Computed values

PET-OMat-S (machine-learned potential) gives tetragonal Cd₂Al₅(100) [I4/mmm, No. 139] (5.9 Å slab) a surface energy of 0.57 J m-2.

PBE predicts that Rb2Cs2PCl [R-3m] has a computed gap between the highest occupied and lowest unoccupied levels of 0.039 eV.

PBEsol predicts that N substituting for O in Sr2VReO6 [Fm-3m] (16.7% N) has an average DOS within approximately ±0.4 eV of the Fermi level of 0.344 states/eV per atom.

revPBE+D3(BJ) predicts that a sheet of Bi2BrCl2I3 (remark: doubtful: it includes the strain energy of another functional's geometry) has a ΔE_mix vs. isostructural 2D Bi₂Br₃I₃ and 2D Bi₂Cl₃I₃ of 0.326 meV per atom.